Relaxed structures from a DFT study of an O vacancy holding one H in amorphous SnO2

They can include metastable forms and reference structures, such as a clean host or a free molecule. Learned potentials proposed many of the starting structures, and made any amorphous part.

A periodic cell (1 H, 103 O and 52 Sn atoms, charge +1), relaxed in r2SCAN:
156
Lattice="12.5653 0 0 0 12.5653 0 0 0 12.5653" pbc="T T T"
Sn 4.993 0.074 0.022
O 0.005 0.937 0.052
O 7.319 5.683 0.051
O 12.064 8.345 0.077
Sn 4.743 8.107 0.204
O 9.097 8.081 0.16
O 10.871 10.607 0.185
Sn 8.188 2.321 0.279
O 6.55 8.9 0.308
Sn 1.003 7.06 0.501
Sn 2.01 1.321 0.571
O 3.65 9.747 0.674
O 1.833 3.37 0.794
O 9.715 0.828 0.981
Sn 0.172 10.168 1.02
O 8.311 10.89 0.99
Sn 10.43 4.695 1.192
O 6.859 1.089 1.255
O 3.913 1.498 1.268
O 12.278 5.748 1.472
O 2.327 5.826 1.64
O 8.55 3.768 1.704
Sn 8.008 8.849 1.702
Sn 11.502 1.33 1.78
O 11.695 3.311 1.805
O 1.298 8.638 1.83
O 5.484 4.869 1.898
O 5.195 11.831 1.869
Sn 7.411 5.37 2.175
O 4.308 7.819 2.244
O 0.969 1.165 2.337
Sn 0.943 4.398 2.276
O 1.984 11.153 2.338
Sn 7.303 11.966 2.325
O 9.576 6.088 2.375
Sn 3.062 9.457 2.609
O 11.948 11.259 2.656
Sn 4.04 5.908 2.753
O 7.165 7.288 2.769
O 9.782 8.918 2.761
Sn 4.671 0.888 3.034
O 6.99 10.049 3.023
O 9.051 11.992 3.453
O 11.23 1.398 3.737
Sn 1.285 12.39 3.748
Sn 10.436 10.551 3.816
O 5.315 2.496 3.92
O 12.362 7.004 3.895
Sn 10.421 7.199 3.856
O 0.875 3.457 3.97
O 6.322 12.488 4.093
O 3.125 0.553 4.248
O 8.292 2.277 4.231
O 7.67 5.08 4.209
O 2.552 5.532 4.162
O 4.151 10.347 4.255
O 2.407 8.529 4.369
O 10.581 4.659 4.648
O 5.072 5.775 4.559
Sn 9.625 0.878 4.784
Sn 6.178 10.185 4.829
Sn 6.864 6.708 5.078
O 10.835 9.07 5.102
O 0.995 10.936 5.137
Sn 1.317 7.031 5.191
O 8.924 7.258 5.242
Sn 6.541 1.692 5.311
Sn 12.173 3.708 5.415
Sn 8.863 3.966 5.4
O 10.813 11.859 5.394
O 5.999 8.371 5.526
O 1.009 0.927 5.669
O 8.156 10.237 5.696
Sn 3.746 4.855 5.774
Sn 2.72 10.006 5.783
O 10.151 2.393 6.191
O 2.738 3.203 6.187
O 0.297 5.555 6.155
O 8.147 0.573 6.261
Sn 3.11 1.219 6.286
O 7.107 3.371 6.28
O 5.06 1.271 6.511
Sn 9.396 8.816 6.544
O 5.922 11.172 6.535
Sn 12.473 12.079 6.537
O 2.815 6.463 6.572
O 1.329 8.613 6.731
O 3.109 11.759 6.905
O 6.567 6.117 7.022
O 12.488 3.239 7.286
O 8.986 4.859 7.284
O 3.89 9.296 7.269
Sn 7.755 11.511 7.441
O 4.706 4.54 7.484
O 10.979 7.775 7.535
O 12.186 10.568 7.745
O 11.312 0.4 7.902
O 8.329 7.723 7.946
O 9.351 10.276 7.93
Sn 9.717 1.72 8.067
Sn 6.93 4.248 8.07
Sn 0.535 4.981 8.085
Sn 4.744 10.975 8.148
Sn 2.861 7.74 8.18
O 3.125 1.591 8.424
Sn 9.777 6.377 8.47
Sn 0.053 8.708 8.453
Sn 6.353 7.43 8.623
O 1.014 6.866 8.657
O 8.085 2.579 8.822
Sn 3.816 3.436 8.836
O 6.291 9.656 8.836
O 6.311 12.322 8.752
O 8.941 12.56 8.786
O 5.707 2.851 9.016
O 4.455 7.096 9.03
O 11.392 5.274 9.062
Sn 10.663 11.317 9.053
O 1.981 4.223 9.213
O 1.891 9.1 9.423
O 10.773 2.424 9.588
O 6.424 5.447 9.643
O 0.925 0.253 9.653
O 3.55 11.242 9.745
O 8.934 5.149 9.938
O 11.537 9.667 9.929
Sn 6.717 1.393 9.964
Sn 2.864 0.523 10.121
O 9.953 7.553 10.226
O 7.137 7.784 10.505
Sn 12.238 1.393 10.635
Sn 10.646 4.183 10.625
O 10.837 12.434 10.728
O 4.865 1.106 10.85
O 3.937 4.051 10.825
Sn 6.738 9.747 10.911
O 8.856 10.334 10.879
O 4.623 9.091 10.98
O 12.5 3.41 11.084
O 2.136 2.072 11.212
Sn 2.723 9.861 11.2
O 8.173 0.892 11.348
Sn 1.899 4.113 11.362
Sn 8.598 6.601 11.396
Sn 5.714 4.851 11.488
O 1.181 5.899 11.487
Sn 10.509 8.99 11.535
O 6.73 3.093 11.635
O 6.272 11.51 11.596
O 1.054 10.616 11.896
O 10.394 5.689 12.046
H 2.303 8.057 11.985
Sn 9.375 11.915 12.114
O 2.99 12.324 12.11
O 9.934 3.156 12.212
O 4.53 6.258 12.232

A periodic cell (1 H, 103 O and 52 Sn atoms, charge +1), relaxed in HSE06:
156
Lattice="12.5653 0 0 0 12.5653 0 0 0 12.5653" pbc="T T T"
Sn 4.993 0.068 0.007
O 0.011 0.956 0.034
O 7.325 5.68 0.054
O 12.058 8.336 0.058
O 10.865 10.601 0.146
Sn 4.729 8.104 0.224
O 9.095 8.087 0.158
Sn 8.185 2.323 0.265
O 6.536 8.889 0.308
Sn 1.004 7.055 0.506
Sn 2.014 1.31 0.555
O 3.629 9.725 0.694
O 1.823 3.352 0.778
O 9.738 0.822 0.936
Sn 0.138 10.127 1.015
O 8.31 10.893 0.989
Sn 10.418 4.704 1.205
O 6.896 1.083 1.252
O 3.906 1.471 1.261
O 12.277 5.753 1.477
O 8.545 3.787 1.685
O 2.324 5.805 1.67
Sn 8 8.852 1.695
Sn 11.502 1.337 1.751
O 11.686 3.313 1.777
O 1.278 8.628 1.835
O 5.216 11.847 1.846
O 5.482 4.899 1.94
Sn 0.931 4.386 2.232
Sn 7.407 5.373 2.187
O 0.963 1.125 2.314
O 4.278 7.809 2.257
Sn 7.308 11.963 2.323
O 9.595 6.078 2.408
O 2 11.145 2.377
Sn 3.038 9.446 2.62
O 11.943 11.181 2.636
O 7.188 7.287 2.746
Sn 4.031 5.913 2.791
O 9.765 8.926 2.762
Sn 4.687 0.881 3.018
O 6.992 10.053 3.021
O 9.051 11.99 3.453
O 11.214 1.36 3.688
Sn 10.432 10.558 3.806
Sn 1.329 12.402 3.756
O 5.356 2.478 3.875
O 0.859 3.499 3.941
Sn 10.401 7.238 3.86
O 12.327 7.017 3.959
O 6.321 12.485 4.073
O 3.152 0.57 4.24
O 8.311 2.294 4.235
O 7.689 5.09 4.223
O 2.559 5.588 4.206
O 4.158 10.323 4.266
O 2.38 8.559 4.383
O 5.074 5.752 4.589
O 10.585 4.636 4.689
Sn 9.629 0.887 4.769
Sn 6.179 10.168 4.823
Sn 6.865 6.682 5.112
O 10.792 9.091 5.103
O 1.013 10.957 5.143
Sn 1.318 7.062 5.207
Sn 6.553 1.698 5.282
O 8.919 7.262 5.251
Sn 12.221 3.792 5.416
Sn 8.871 3.958 5.42
O 10.82 11.874 5.376
O 6.006 8.351 5.489
O 1.038 0.911 5.666
O 8.143 10.222 5.703
Sn 3.728 4.885 5.805
Sn 2.729 10.026 5.788
O 2.761 3.197 6.117
O 8.125 0.553 6.202
O 10.122 2.369 6.208
O 0.329 5.589 6.187
Sn 3.139 1.23 6.28
O 7.114 3.366 6.281
O 5.08 1.272 6.477
O 5.93 11.131 6.543
Sn 12.468 12.088 6.516
O 2.816 6.495 6.595
Sn 9.379 8.812 6.553
O 1.326 8.629 6.742
O 3.145 11.772 6.894
O 6.56 6.112 7.047
O 12.491 3.282 7.268
O 8.971 4.868 7.297
O 3.867 9.309 7.28
Sn 7.761 11.528 7.399
O 4.689 4.523 7.495
O 10.961 7.785 7.553
O 12.193 10.585 7.738
O 11.331 0.405 7.898
O 9.338 10.286 7.92
O 8.321 7.716 7.954
Sn 9.732 1.728 8.073
Sn 6.931 4.238 8.068
Sn 0.531 5.001 8.114
Sn 2.854 7.758 8.197
Sn 4.758 10.961 8.154
O 3.143 1.612 8.424
Sn 0.049 8.722 8.444
Sn 9.767 6.38 8.484
O 8.955 0.002 8.732
O 1.004 6.886 8.664
Sn 6.35 7.415 8.65
O 6.33 12.307 8.736
O 8.084 2.565 8.81
Sn 3.83 3.442 8.867
O 6.252 9.624 8.871
O 5.717 2.851 9.021
O 4.452 7.107 9.02
Sn 10.664 11.323 9.022
O 11.382 5.272 9.07
O 1.986 4.229 9.21
O 1.882 9.097 9.445
O 10.77 2.428 9.592
O 6.428 5.434 9.641
O 0.937 0.28 9.672
O 3.546 11.25 9.731
Sn 6.722 1.38 9.942
O 11.511 9.667 9.903
O 8.946 5.156 9.954
Sn 2.874 0.53 10.11
O 9.949 7.543 10.24
O 7.142 7.773 10.515
Sn 12.219 1.383 10.628
Sn 10.648 4.183 10.636
O 10.817 12.43 10.7
O 4.885 1.09 10.838
O 3.942 4.072 10.826
Sn 6.726 9.73 10.919
O 8.827 10.324 10.889
O 4.593 9.086 11.009
O 12.505 3.392 11.058
O 2.185 2.076 11.216
Sn 2.722 9.871 11.209
O 8.154 0.885 11.337
Sn 1.9 4.095 11.355
Sn 8.602 6.598 11.412
Sn 5.728 4.858 11.487
O 1.187 5.867 11.521
Sn 10.498 8.991 11.52
O 6.723 3.103 11.65
O 6.246 11.482 11.596
O 1.07 10.604 11.936
H 2.296 8.034 12.014
O 10.389 5.675 12.059
Sn 9.361 11.905 12.099
O 2.999 12.324 12.091
O 9.921 3.16 12.207
O 4.565 6.263 12.242

A periodic cell (1 H, 103 O and 52 Sn atoms, charge -1), relaxed in r2SCAN:
156
Lattice="12.5653 0 0 0 12.5653 0 0 0 12.5653" pbc="T T T"
O 12.062 8.337 0.049
Sn 5.108 0.19 0.108
O 0.054 0.942 0.116
O 9.033 8.075 0.125
O 10.805 10.573 0.23
Sn 8.215 2.28 0.271
Sn 4.646 8.154 0.262
O 6.515 8.84 0.317
Sn 1.016 7.08 0.508
Sn 2.009 1.442 0.662
O 3.599 9.811 0.744
O 1.874 3.488 0.832
O 9.713 0.833 0.95
O 8.24 10.887 1.033
Sn 10.485 4.641 1.053
Sn 0.107 10.213 1.062
O 6.856 1.081 1.281
O 12.303 5.654 1.279
O 3.907 1.486 1.364
O 8.564 3.711 1.655
Sn 7.988 8.867 1.74
Sn 11.481 1.329 1.808
O 11.706 3.293 1.776
O 5.569 4.829 1.779
O 2.236 6.012 1.845
O 1.095 8.65 1.938
O 5.216 11.864 1.942
Sn 7.469 5.362 2.079
O 9.518 6.042 2.168
O 4.247 7.792 2.249
O 1.872 11.15 2.284
O 0.97 1.269 2.409
Sn 0.991 4.474 2.393
Sn 7.303 11.928 2.459
Sn 2.872 9.366 2.64
Sn 4.106 5.804 2.672
O 11.843 11.3 2.683
O 7.17 7.254 2.784
O 9.81 8.83 2.76
O 6.929 10.005 3.145
Sn 4.624 0.83 3.168
O 9.081 12.013 3.457
O 11.15 1.478 3.72
O 3.071 4.462 3.707
O 12.298 6.553 3.734
Sn 10.365 7.003 3.742
Sn 1.144 12.361 3.712
Sn 10.407 10.429 3.966
O 0.656 3.689 4.121
O 7.466 4.986 4.145
O 3.996 10.248 4.122
O 6.254 12.346 4.232
O 3.049 0.421 4.284
O 5.286 2.268 4.295
O 8.177 2.043 4.368
O 10.261 4.615 4.41
O 2.177 8.436 4.429
O 4.891 6.133 4.592
Sn 9.706 0.793 4.856
Sn 5.894 10.171 4.923
Sn 6.869 6.719 5.008
O 11.278 8.68 5.008
O 0.881 10.854 5.01
O 8.989 7.145 5.2
Sn 8.656 3.836 5.315
Sn 0.584 7.402 5.346
O 8.901 10.046 5.26
Sn 11.842 3.97 5.442
O 10.998 11.848 5.396
O 0.883 1.019 5.486
Sn 6.519 1.378 5.625
Sn 3.518 4.942 5.627
O 6.399 8.453 5.749
Sn 2.557 9.976 5.797
O 1.827 5.914 6.095
O 10.205 2.477 6.171
Sn 2.897 1.146 6.288
O 3.286 3.09 6.406
O 7.04 3.197 6.419
O 11.887 5.904 6.362
Sn 9.656 8.745 6.498
O 6.57 11.165 6.529
O 4.837 0.527 6.582
O 8.396 0.547 6.551
O 4.323 10.089 6.641
Sn 0.143 12.074 6.599
O 1.279 8.723 6.796
O 6.627 5.958 6.948
O 2.252 11.868 6.978
O 0.226 3.428 7.06
O 9.059 4.793 7.186
O 4.059 5.262 7.549
O 11.123 7.953 7.705
O 8.456 7.676 7.826
O 11.399 0.402 7.87
Sn 0.66 5.196 7.862
O 9.552 10.275 7.904
O 12.354 10.603 7.875
Sn 7.94 11.447 7.908
Sn 9.751 1.647 8.027
Sn 4.993 11.406 7.983
Sn 7.234 4.31 8.159
O 4.634 8.028 8.339
O 3.183 1.655 8.444
Sn 9.976 6.375 8.356
Sn 6.461 7.436 8.389
Sn 3.751 3.602 8.57
Sn 0.328 8.794 8.644
O 6.452 0.161 8.682
O 1.141 6.938 8.738
O 5.694 3.049 8.799
O 8.195 2.608 8.922
O 6.566 10.143 8.91
O 11.498 5.26 9.045
O 9.15 12.54 9.046
Sn 10.877 11.334 9.1
O 1.866 4.177 9.176
O 10.875 2.42 9.494
Sn 3.172 7.254 9.545
O 6.327 5.554 9.565
O 3.705 11.428 9.559
O 0.992 0.297 9.745
O 8.903 5.178 9.752
O 2.054 9.086 9.788
Sn 6.681 1.655 10.011
O 11.623 9.685 10.038
Sn 2.955 0.646 10.12
O 9.95 7.571 10.177
O 7.121 7.861 10.345
Sn 10.654 4.164 10.515
Sn 12.264 1.41 10.701
O 3.933 4.118 10.691
O 10.938 12.422 10.834
O 4.913 1.257 10.939
Sn 6.722 9.765 10.946
O 8.829 10.327 10.927
O 4.569 9.119 11.005
O 12.479 3.412 11.171
O 2.195 2.099 11.31
Sn 1.885 4.128 11.29
Sn 8.558 6.639 11.275
Sn 2.849 10.257 11.326
O 8.103 0.871 11.374
Sn 5.675 4.896 11.425
O 1.333 5.971 11.439
O 6.789 3.164 11.549
Sn 10.495 8.965 11.548
O 6.166 11.492 11.634
O 10.323 5.655 11.916
O 1.044 10.653 11.975
O 9.925 3.126 12.104
Sn 9.358 11.902 12.125
O 3.119 12.3 12.056
O 4.515 6.309 12.185
H 2.459 7.952 12.383
O 7.313 5.692 12.505

A periodic cell (1 H, 103 O and 52 Sn atoms, charge -1), relaxed in HSE06:
156
Lattice="12.5653 0 0 0 12.5653 0 0 0 12.5653" pbc="T T T"
Sn 5.121 0.183 0.099
O 0.052 0.981 0.081
O 9.041 8.083 0.141
O 12.051 8.333 0.065
O 10.816 10.582 0.221
Sn 8.223 2.287 0.252
Sn 4.664 8.157 0.269
O 6.521 8.847 0.314
Sn 1.011 7.063 0.498
Sn 2.005 1.444 0.642
O 1.861 3.47 0.828
O 3.575 9.772 0.755
O 9.729 0.837 0.921
O 8.26 10.891 1.048
Sn 10.489 4.66 1.071
Sn 0.093 10.165 1.095
O 6.883 1.069 1.259
O 12.306 5.669 1.329
O 3.887 1.438 1.36
O 8.567 3.724 1.63
Sn 7.982 8.873 1.742
Sn 11.485 1.364 1.761
O 11.7 3.308 1.773
O 5.589 4.825 1.821
O 2.26 5.991 1.814
O 1.108 8.609 1.931
O 5.235 11.873 1.93
Sn 7.479 5.359 2.092
O 9.53 6.029 2.206
O 4.239 7.778 2.248
O 1.852 11.105 2.325
O 0.957 1.206 2.364
Sn 1.017 4.476 2.371
Sn 7.308 11.928 2.454
Sn 2.862 9.341 2.648
Sn 4.117 5.798 2.669
O 11.841 11.189 2.721
O 7.186 7.248 2.768
O 9.783 8.839 2.781
O 6.926 10.011 3.133
Sn 4.608 0.794 3.164
O 9.064 12.006 3.476
O 11.167 1.377 3.665
O 3.058 4.478 3.698
Sn 1.119 12.346 3.712
O 12.259 6.573 3.784
Sn 10.346 7.054 3.752
Sn 10.391 10.431 3.996
O 0.632 3.709 4.086
O 3.993 10.225 4.117
O 7.499 4.993 4.159
O 6.249 12.327 4.222
O 3.034 0.409 4.271
O 5.296 2.229 4.262
O 8.193 2.054 4.364
O 2.154 8.453 4.441
O 10.264 4.596 4.453
O 4.894 6.095 4.588
Sn 9.711 0.802 4.843
Sn 5.883 10.166 4.901
Sn 6.86 6.702 5.011
O 11.256 8.697 5.026
O 0.878 10.867 5.034
O 8.982 7.152 5.209
Sn 8.667 3.823 5.337
O 8.899 10.036 5.282
Sn 11.887 4.088 5.435
Sn 0.581 7.422 5.363
O 10.979 11.861 5.415
O 0.88 1.003 5.466
Sn 6.524 1.365 5.6
Sn 3.499 4.923 5.614
O 6.37 8.442 5.678
Sn 2.54 9.987 5.798
O 1.833 5.922 6.1
O 10.181 2.442 6.184
Sn 2.9 1.134 6.271
O 3.244 3.071 6.376
O 7.036 3.183 6.401
O 11.916 5.965 6.375
O 8.35 0.531 6.509
Sn 9.642 8.736 6.513
O 6.547 11.118 6.528
O 4.839 0.528 6.562
O 4.287 10.123 6.633
Sn 0.134 12.088 6.603
O 1.263 8.741 6.797
O 6.645 5.956 6.948
O 2.224 11.9 6.982
O 0.2 3.498 7.056
O 9.046 4.791 7.208
O 4.111 5.209 7.496
O 11.085 7.959 7.728
O 8.444 7.667 7.844
O 11.41 0.407 7.893
Sn 0.659 5.242 7.891
O 9.519 10.278 7.906
O 12.333 10.611 7.871
Sn 7.925 11.469 7.876
Sn 9.756 1.654 8.024
Sn 5.002 11.407 7.976
Sn 7.222 4.29 8.13
O 4.698 8.057 8.345
O 3.198 1.675 8.448
Sn 9.958 6.388 8.403
Sn 6.474 7.387 8.42
Sn 3.758 3.606 8.561
O 6.45 0.188 8.651
Sn 0.327 8.82 8.65
O 5.698 3.058 8.807
O 1.1 6.977 8.756
O 8.188 2.607 8.899
O 6.577 10.204 8.934
O 11.484 5.262 9.044
O 9.145 12.549 9.002
Sn 10.849 11.325 9.083
O 1.888 4.207 9.16
O 10.848 2.424 9.505
O 3.729 11.455 9.532
O 6.362 5.541 9.558
Sn 3.217 7.301 9.575
O 1.019 0.326 9.769
O 8.93 5.191 9.792
O 2.045 9.147 9.779
Sn 6.692 1.657 9.999
O 11.605 9.69 10.03
Sn 2.98 0.651 10.112
O 9.949 7.578 10.209
O 7.133 7.864 10.359
Sn 10.674 4.171 10.531
Sn 12.239 1.395 10.669
O 3.95 4.139 10.679
O 10.918 12.415 10.807
O 4.946 1.241 10.941
Sn 6.724 9.772 10.937
O 8.83 10.328 10.943
O 4.561 9.146 11.032
O 12.505 3.38 11.117
O 2.273 2.109 11.322
Sn 1.9 4.116 11.267
Sn 8.573 6.644 11.305
O 8.116 0.881 11.36
Sn 5.691 4.903 11.41
Sn 2.826 10.253 11.35
O 6.792 3.169 11.541
O 1.253 5.902 11.475
Sn 10.498 8.98 11.558
O 6.2 11.479 11.674
O 10.341 5.653 11.936
O 1.047 10.653 12.042
O 3.144 12.274 12.026
O 9.937 3.141 12.11
Sn 9.356 11.899 12.127
O 4.573 6.305 12.235
H 2.419 7.934 12.322
O 7.325 5.684 12.505

A periodic cell (104 O and 52 Sn atoms), relaxed in r2SCAN:
156
Lattice="12.5653 0 0 0 12.5653 0 0 0 12.5653" pbc="T T T"
O 0.122 1.097 0.025
O 9.035 8.168 0.087
Sn 8.262 2.274 0.204
Sn 4.64 8.195 0.245
O 6.471 8.875 0.21
O 10.798 10.586 0.24
Sn 2.105 1.539 0.493
O 2.018 3.619 0.583
Sn 0.893 7.036 0.573
O 3.718 9.931 0.656
O 9.752 0.872 0.912
O 8.117 10.91 0.855
O 6.873 1.04 1.15
O 4.006 1.575 1.202
Sn 10.514 4.615 1.155
O 12.381 5.543 1.229
Sn 0.128 10.249 1.186
O 1.576 8.692 1.378
O 8.653 3.673 1.65
O 5.707 4.591 1.642
O 11.844 3.272 1.732
Sn 7.88 8.818 1.679
Sn 11.561 1.324 1.776
O 2.244 6.069 1.759
O 5.15 11.891 1.854
Sn 7.537 5.31 2.123
O 4.301 7.822 2.209
O 1.236 1.537 2.332
Sn 1.177 4.328 2.266
Sn 4.198 5.728 2.323
O 9.557 6.029 2.289
O 1.915 11.1 2.324
Sn 7.242 11.931 2.35
O 12.008 12.069 2.486
O 7.038 7.193 2.606
Sn 3.015 9.408 2.631
O 9.427 8.899 2.909
O 11.985 9.538 2.851
Sn 4.588 0.924 3.048
O 6.794 10.015 2.985
O 3.117 4.229 3.199
O 9.074 11.909 3.339
O 12.146 6.93 3.62
Sn 1.222 12.501 3.603
O 10.947 1.803 3.68
Sn 10.226 7.224 3.847
Sn 10.557 10.469 3.787
O 5.178 2.49 4.074
O 0.654 4.238 4.111
O 6.254 12.505 4.076
O 8.182 2.197 4.204
O 7.495 4.993 4.173
O 3.102 0.424 4.276
O 4.797 5.851 4.344
O 2.181 8.415 4.283
O 4.06 10.211 4.306
O 10.504 4.468 4.541
Sn 9.555 0.779 4.71
Sn 6.087 10.079 4.862
O 0.976 11.016 5.003
Sn 11.98 3.086 5.089
Sn 6.61 6.544 5.117
O 10.678 8.941 5.146
O 0.434 1.116 5.164
Sn 3.394 4.524 5.214
Sn 0.733 7.167 5.208
O 8.714 7.166 5.24
Sn 8.822 3.916 5.316
O 10.822 11.841 5.32
Sn 6.497 1.683 5.355
O 5.94 8.283 5.637
O 2.406 2.906 5.734
Sn 2.498 9.859 5.736
O 8.057 10.216 5.654
O 2.048 5.816 6.029
O 10.104 2.282 6.146
O 8.072 0.525 6.165
Sn 3.156 1.242 6.31
O 7.189 3.305 6.367
O 12.004 6.198 6.378
Sn 9.225 8.771 6.547
Sn 0.123 12.188 6.511
O 5.075 1.009 6.555
O 1.046 8.683 6.57
O 5.89 11.046 6.621
O 4.447 4.352 6.892
O 12.473 3.39 6.989
O 2.155 12.236 6.993
O 6.473 5.969 7.103
O 9.066 4.851 7.238
O 3.593 9.651 7.334
Sn 7.764 11.55 7.362
Sn 0.574 5.147 7.629
O 10.841 8.061 7.704
O 12.155 10.641 7.668
O 11.464 0.47 7.884
O 9.221 10.271 7.941
O 8.25 7.627 7.979
Sn 9.888 1.759 8.053
Sn 7.257 4.282 8.164
Sn 4.83 10.838 8.303
O 3.229 1.892 8.394
Sn 9.924 6.407 8.374
Sn 0.087 8.814 8.39
O 9.035 0.055 8.65
Sn 3.935 3.782 8.66
O 1.013 6.965 8.653
Sn 6.247 7.298 8.684
O 5.791 2.981 8.848
O 4.261 6.878 8.825
O 6.409 12.244 8.81
O 8.239 2.578 8.893
Sn 10.68 11.355 8.949
O 2.025 4.499 9.04
O 11.512 5.303 8.995
O 6.08 9.444 9.049
O 10.938 2.498 9.543
O 1.029 0.342 9.71
O 6.393 5.422 9.705
Sn 2.638 7.444 9.745
O 3.492 11.358 9.695
O 8.973 5.175 9.828
O 1.645 9.2 9.77
Sn 6.753 1.479 9.878
O 11.507 9.773 9.906
Sn 2.975 0.729 9.987
O 9.993 7.567 10.218
Sn 10.735 4.261 10.547
O 7.113 7.74 10.534
Sn 12.278 1.423 10.646
O 4.004 4.277 10.702
O 10.844 12.486 10.687
O 4.967 1.156 10.803
O 8.887 10.399 10.818
Sn 6.984 9.735 10.946
O 3.769 8.628 11.033
O 2.294 2.222 11.133
O 0.035 3.568 11.072
Sn 1.948 4.253 11.156
O 8.089 0.777 11.315
Sn 8.654 6.61 11.345
O 1.786 6.315 11.378
Sn 2.64 10.364 11.392
O 5.77 11.184 11.426
Sn 10.56 9.014 11.505
O 6.805 3.073 11.554
Sn 5.772 4.824 11.64
O 10.406 5.682 12.023
O 3.055 12.418 12.024
O 10.002 3.138 12.084
O 0.886 10.84 12.052
Sn 9.431 11.929 12.124
O 4.587 6.229 12.549
O 12.106 8.325 12.527
Sn 5.11 0.13 12.564
O 7.436 5.642 12.558

A periodic cell (1 H, 103 O and 52 Sn atoms, charge +1), relaxed in r2SCAN:
156
Lattice="12.5653 0 0 0 12.5653 0 0 0 12.5653" pbc="T T T"
O 7.336 5.753 0.051
O 1.17 11.442 0.113
Sn 8.21 2.366 0.207
Sn 4.877 8.125 0.242
O 9.21 8.102 0.162
O 10.896 10.607 0.188
O 6.674 8.907 0.308
Sn 1.87 0.906 0.469
Sn 0.906 6.975 0.6
O 1.751 3.221 0.785
O 3.758 9.728 0.831
O 9.647 0.858 0.966
O 8.362 10.909 0.967
O 6.857 1.111 1.13
O 3.754 1.334 1.218
Sn 10.391 4.713 1.201
Sn 0.118 10.199 1.199
O 12.254 5.68 1.519
O 2.296 5.722 1.635
Sn 11.437 1.375 1.733
O 8.522 3.786 1.671
O 1.385 8.593 1.732
Sn 8.087 8.846 1.705
O 5.48 4.845 1.83
O 5.25 11.837 1.774
O 11.596 3.332 1.924
Sn 7.391 5.387 2.15
O 4.327 7.735 2.246
O 0.865 1.017 2.26
Sn 0.93 4.255 2.264
Sn 7.303 11.98 2.267
O 9.56 6.105 2.384
O 1.959 11.006 2.611
Sn 4.015 5.831 2.715
Sn 3.108 9.379 2.684
O 7.152 7.298 2.754
O 9.786 8.895 2.821
O 11.876 11.13 2.852
Sn 4.55 0.783 2.992
O 7.003 10.053 2.954
O 9.027 12.031 3.414
O 11.255 1.306 3.705
O 5.263 2.429 3.777
Sn 1.13 12.371 3.796
O 12.357 7.029 3.856
Sn 10.409 7.154 3.917
O 0.82 3.393 3.998
Sn 10.277 10.522 3.981
O 6.294 12.469 4.033
O 2.526 5.492 4.144
O 3.018 0.542 4.226
O 8.301 2.327 4.165
O 7.635 5.076 4.171
O 4.19 10.319 4.253
O 2.432 8.479 4.376
O 5.043 5.744 4.527
Sn 9.612 0.914 4.727
O 10.571 4.729 4.7
Sn 6.207 10.19 4.748
Sn 6.818 6.696 5.045
Sn 6.505 1.715 5.196
Sn 1.301 6.983 5.152
O 8.87 7.209 5.249
O 10.798 9.007 5.178
O 0.925 10.934 5.238
Sn 8.834 3.987 5.369
Sn 12.155 3.707 5.461
O 6.093 8.408 5.533
O 8.275 10.267 5.513
O 10.72 11.91 5.479
O 0.94 0.94 5.681
Sn 3.72 4.823 5.748
Sn 2.681 10.025 5.737
O 10.18 2.42 6.143
O 2.695 3.184 6.086
O 8.106 0.624 6.152
Sn 3.096 1.222 6.236
O 7.056 3.392 6.198
O 0.293 5.536 6.182
O 5.053 1.266 6.419
O 2.795 6.427 6.546
Sn 9.284 8.772 6.542
O 5.995 11.125 6.476
O 1.238 8.539 6.609
Sn 12.42 12.101 6.584
O 3.146 11.762 6.816
O 6.498 6.13 6.996
O 3.856 9.261 7.173
O 12.462 3.241 7.344
O 8.928 4.845 7.277
Sn 7.782 11.59 7.337
O 4.665 4.535 7.466
O 10.873 7.686 7.466
O 11.931 10.514 7.621
O 9.201 10.241 7.931
O 11.389 0.448 8.014
Sn 9.799 1.781 8.047
Sn 6.891 4.265 8.001
O 8.273 7.68 7.961
Sn 0.551 4.976 8.132
Sn 2.818 7.731 8.093
Sn 4.778 10.931 8.051
Sn 12.47 8.66 8.237
O 3.12 1.666 8.361
Sn 9.714 6.337 8.479
Sn 6.295 7.427 8.643
O 8.977 0.043 8.676
O 8.106 2.593 8.714
O 0.987 6.893 8.67
O 6.365 12.316 8.666
O 6.243 9.604 8.807
Sn 3.844 3.471 8.886
O 5.735 2.862 8.961
O 11.369 5.285 9.042
O 1.719 9.305 8.973
O 4.374 7.172 9.07
Sn 10.565 11.27 9.059
O 2.029 4.274 9.257
O 10.738 2.445 9.644
O 6.382 5.461 9.607
O 3.625 11.274 9.579
O 0.996 0.182 9.658
Sn 6.796 1.381 9.845
O 11.592 9.655 9.876
Sn 2.972 0.525 10.001
O 8.931 5.147 9.986
H 1.688 9.322 9.955
O 9.982 7.568 10.199
Sn 12.269 1.385 10.526
O 7.162 7.797 10.502
Sn 10.693 4.225 10.645
O 10.86 12.41 10.694
O 4.97 1.18 10.764
O 8.944 10.368 10.803
O 0.016 3.467 10.938
O 3.959 4.015 10.887
Sn 6.739 9.781 10.873
O 4.744 9.223 11.114
O 2.165 1.938 11.236
O 8.257 0.972 11.253
Sn 8.634 6.653 11.401
Sn 1.932 4.052 11.456
Sn 5.731 4.891 11.497
Sn 10.572 9.018 11.497
O 6.763 3.165 11.61
O 1.385 5.969 11.56
Sn 2.82 10.214 11.591
O 6.45 11.595 11.55
O 3.306 12.203 11.921
O 10.452 5.736 12.058
Sn 9.391 11.937 12.086
O 9.988 3.208 12.235
O 4.541 6.313 12.203
Sn 5.189 0.231 12.531
O 12.402 1.179 12.531
O 12.238 8.451 12.52
